First-principles data

With LDA, we obtain for rocksalt vanadium carbide in No. 225 (-2% (001) biaxial strain) a DOS near E_F (about ±0.2 eV) of 0.509 states/eV per atom, a mean Fermi speed of 5.048 10⁵ m/s, a total energy per atom referenced to zero strain of 20.13 meV per atom and a mean in-plane stress σ_∥ (positive = tensile) of -18.67 GPa. With GFN1-xTB (tight binding), we obtain for SnSi3CGe3 in Cm (+2.4% uniaxial strain along [001]) a total energy per atom referenced to zero strain of 3.597 meV per atom and a σ (uniaxial, tension positive) of 2.389 GPa.